Simulation summary

Task: estimate the r2SCAN on HSE06 geometries result for As_O in monoclinic HfO₂ (charge 0, spin 1/2, on the O site with 3 Hf at a mean 2.08 Å, about C1 symmetry, nucleus: Hf with 6 O at 2.02 to 2.24 Å and 1 As at 2.79 Å, 2.79 Å from the atom with the most spin) (remark: this charge is never the stable one; the isotropic part lacks core polarization).
Answer: isotropic component of the ¹⁷⁷Hf hyperfine tensor 23.6 MHz and ¹⁷⁷Hf dipolar HFC A_dip (A∥ = A_iso + 2A_dip) 2.72 MHz

Q: What does r2SCAN on HSE06 geometries give for Nᵢ in ordered Hf₀.₅Zr₀.₅O₂ [#7] (polar orthorhombic phase, Hf and Zr in alternate (001) planes, charge +2, spin 1/2, about C1 symmetry, nucleus: Hf with 7 O at 1.97 to 2.27 Å and 1 N at 2.37 Å, 2.37 Å from the atom with the most spin) (remark: the isotropic part lacks core polarization)?
A: The isotropic component of the ¹⁷⁷Hf hyperfine tensor is -8.18 MHz and the ¹⁷⁷Hf dipolar HFC A_dip (A∥ = A_iso + 2A_dip) is 2.22 MHz.